clean Cu(111) surface, trihydrido(trimethylamine)aluminium adsorbed, 0.88 nm² cell by r²SCAN+rVV10 → shortest adsorbate–surface Al–Cu distance (Al of the adsorbate, Cu of the surface) 2.46 Å, shortest adsorbate–surface H–Cu distance (H of the adsorbate, Cu of the surface) 1.60 Å, Δd_max(Al–H)/d0 upon adsorption 11 %, q_Bader of the adsorbed molecule 0.36 e